DFT results

Q: What does r²SCAN give for ordered W0.5Mo0.5O3 in Imma (pressure: 3 GPa)?
A: The d_max from Mo to its first coordination shell is 1.889 Å and the volumetric change is -2.108 %.

Q: What does r²SCAN give for W2MoSi6 in C222 (+1.6% (100) biaxial strain)?
A: The d_max from Mo to its first coordination shell is 2.722 Å and the εzz (z normal to the (100) plane) is -0.741 %.

Q: What does GGA-PBEsol give for MoPt2Si3 in Pmc21 (-1% (001) biaxial strain)?
A: The d_max from Mo to its first coordination shell is 2.927 Å and the εzz (z normal to the (001) plane) is 0.697 %.

Q: What does GGA-PBE give for Nb3Mo2CN4 in Amm2 (-1.5% (001) biaxial strain)?
A: The d_max from Mo to its first coordination shell is 2.202 Å and the εzz (z normal to the (001) plane) is 0.835 %.

Task: estimate the rev-vdW-DF2 result for ordered W0.25Mo0.75Te2 in Imm2.
Answer: d_max from Mo to its first coordination shell 2.734 Å

Task: estimate the PBE+D3(BJ) result for Mo3ReS8 in Pmm2 (uniaxial [100] strain of +1%).
Answer: d_max from Mo to its first coordination shell 2.434 Å and mean transverse normal strain -0.228 %

Task: estimate the GGA-PBEsol result for HfMoNi in Imma (-0.5% (001) biaxial strain).
Answer: d_max from Mo to its first coordination shell 2.572 Å and εzz (z normal to the (001) plane) 0.570 %